ZrMoTe8 (P422) by PET-OMat-S (machine-learned potential) → wavenumber of the lowest-lying optical phonon at the Brillouin zone centre (negative if imaginary) 64.68 cm-1
ZnSnS3 (R3c) by PBE+D3(BJ) → computed Eg 0.5 eV
ordered Al0.75Ga0.25As (P-43m, #215), neutral Ga self-interstitial, 32-site supercell, all Δμ = 0 relative to the elemental phases by PBE+D3 (remark: doubtful: it includes the strain energy of another functional's geometry) → energy of formation 2.8 eV
CaZn3O4 (Amm2), (010) surface, 11.8 Å film by r²SCAN (remark: doubtful: the cells may differ in a second way, such as a distortion that only some of them made, so their differences needn't come from the stated change) → surface energy γ 0.9 J/m2
MgMn6Sn3Ge3 (P-6m2) by PET-OMat-S (machine-learned potential) → speed of sound (shear waves, polycrystal) 2.651 km s⁻¹, ΘD (elastic) 347.6 K
RuNiAgAl2 (I4mm) by GGA-PBEsol → volume 13 Å³/atom
SiP, sheet by DFT-LDA → ionization potential (IP) 6.0 eV
Zn2SiGeN4 (Pc) by PET-OMat-S (machine-learned potential) → volume 11 Å³/atom
Ti2CrN3 (I4/mmm, #139) by PET-OMat-S (machine-learned potential) → Voigt–Reuss–Hill shear modulus 141.6 GPa, E_VRH 356.0 GPa, c11 456.4 GPa, c12 170.9 GPa, c13 125.2 GPa, c33 444.2 GPa
Sc3InN4 (P4/mmm) by HSE06+D3(BJ)-ATM → computed minimum vertical band gap 1.389 eV
PbCl2-type ThS2 (Pnma), (001) surface, 4.3 Å film by GGA-PBEsol → mean distance to the closest neighbouring atom 2.760 Å, vertical distance between the film's topmost and bottommost nuclei 2.690 Å, minimum nearest-neighbour distance 2.760 Å
RuIrSi2 (P4/mmm, #123) by GGA-PBEsol (remark: without LO-TO splitting) → highest Γ-point phonon frequency 419 cm-1
(11-20)-oriented AlBN2 surface (R3m, #160), 4.3 Å thick by GGA-PBE → CBM depth below vacuum 3.7 eV
KY2AgO4 (C2/m), (010) surface, 3.4 Å film by GGA-PBE (remark: doubtful: it includes the strain energy of another functional's geometry) → surface energy γ 0.8 J/m2
CuSe2 (Pnnm), (100) surface, 12.5 Å film by GGA-PBE → work function 5.0 eV
(100)-oriented K3AuGe4 surface (Pmmn, #59), 13.1 Å thick by GGA-PBEsol → surface energy γ 0.3 J/m2
WSTe (R3m, #160), two-dimensional (2D) nanosheet, number of layers: 1 by PBE+D3(BJ) (remark: doubtful) → ionization potential (IP) 5.7 eV
(11-20)-oriented MgFeO2 surface (R-3m, #166), 4.4 Å thick by GGA-PBEsol → net magnetization 0.9 μB/atom
CoNi2Al3 (P-3m1, #164) by GGA-PBEsol → density of states within about 0.4 eV of the Fermi energy 0.582 states/eV per atom
Hf2Zr3N5 (C2/m), neutral Zr vacancy (site 1 of 2), 30-atom cell, from the pure elements by DFT-LDA (remark: doubtful: it includes the strain energy of another functional's geometry) → energy of formation 3.3 eV
CoFe, thin (110)-oriented layer, approximately 8 Å thick, with Al on the outermost Fe sites by GGA-PBE → work function 4.7 eV
nickel germanide, thin (001)-oriented layer, approximately 9 Å thick, with Si on the outermost Ge sites by GGA-PBEsol (remark: doubtful) → density of states within about 0.2 eV of the Fermi energy 0.513 states/eV per atom
Ta2SiGe (Pmm2) by r²SCAN → density of states within about 0.4 eV of the Fermi energy 0.352 states/eV per atom
(0001)-oriented Li2MnO2 surface (P-3m1, #164), 5.2 Å thick by GGA-PBEsol → largest on-site spin moment 4.120 μB